Q: What does r2SCAN+rVV10 give for Sn$_{5}$SeS$_{4}$ [C2/m]?
A: The E$_{f}$ is -0.4 eV atom⁻¹.

Task: estimate the r²SCAN result for La2Pt3Si5 [Ibam].
Answer: E$_{f}$ -1.1 eV atom⁻¹

Task: estimate the r²SCAN result for Sr$_{5}$Al$_{5}$Sb [P-6m2].
Answer: E$_{f}$ -0.5 eV atom⁻¹

Q: What does r²SCAN give for PtSiS [Pbca]?
A: The E$_{f}$ is -0.8 eV atom⁻¹.

Q: What does r²SCAN give for Na$_{3}$MoH$_{8}$ [I-42m]?
A: The E$_{f}$ is -0.2 eV atom⁻¹.

Task: estimate the r²SCAN result for CdSc3(BO3)4 [R32].
Answer: E$_{f}$ -2.9 eV atom⁻¹

Q: What does r²SCAN give for AgTcO$_{4}$Br [C2/m]?
A: The E$_{f}$ is -1.0 eV atom⁻¹.

Q: What does r²SCAN give for Cr2Ni6Ru [C2/m]?
A: The E$_{f}$ is 0.1 eV atom⁻¹.

Q: What does r2SCAN+rVV10 give for C$_{22}$H$_{18}$Cl$_{2}$N$_{2}$Pd [P-1]?
A: The E$_{f}$ is -0.1 eV atom⁻¹.

Task: estimate the r2SCAN+rVV10 result for Rb$_{2}$LiPa$_{2}$Se$_{6}$ [C2/m].
Answer: E$_{f}$ -1.6 eV atom⁻¹

Q: What does r²SCAN give for Ni3RhPt2 [P4/mmm]?
A: The E$_{f}$ is -0.1 eV atom⁻¹.

Task: estimate the r²SCAN result for ScCr$_{6}$Ge$_{6}$ [Amm2].
Answer: E$_{f}$ -0.2 eV atom⁻¹

Task: estimate the r²SCAN result for ZrTi$_{3}$Zn$_{8}$ [P3m1].
Answer: E$_{f}$ -0.3 eV atom⁻¹

Task: estimate the r²SCAN result for Ba3Ga8Sn3 [C2/m].
Answer: E$_{f}$ -0.4 eV atom⁻¹

Q: What does r2SCAN+U give for Ba4LaPu3O12 [C2/m]?
A: The E$_{f}$ is -3.3 eV atom⁻¹.

Q: What does r²SCAN give for Co6AlGe [P4/mmm]?
A: The E$_{f}$ is -0.1 eV atom⁻¹.

Q: What does r²SCAN give for RhGaGe [Ima2]?
A: The E$_{f}$ is -0.4 eV atom⁻¹.

Q: What does r²SCAN give for BaRh$_{2}$In$_{2}$ [I4/mmm]?
A: The E$_{f}$ is -0.5 eV atom⁻¹.

Task: estimate the r²SCAN result for Ca$_{2}$Au$_{3}$ZnGa$_{4}$ [P-4m2].
Answer: E$_{f}$ -0.6 eV atom⁻¹

Task: estimate the r²SCAN result for V$_{8}$Os [I4/mmm].
Answer: E$_{f}$ -0.2 eV atom⁻¹

Task: estimate the r2SCAN+rVV10 result for RbCuHfTe$_{3}$ [P2$_{1}$/m].
Answer: E$_{f}$ -0.9 eV atom⁻¹

Q: What does r²SCAN give for Zr3CoSi2 [Pnma]?
A: The E$_{f}$ is -0.8 eV atom⁻¹.

Task: estimate the r²SCAN result for LaY3Co8 [R3m].
Answer: E$_{f}$ 0.0 eV atom⁻¹

Task: estimate the r²SCAN result for Pd$_{4}$PtAg$_{5}$ [P-1].
Answer: E$_{f}$ -0.1 eV atom⁻¹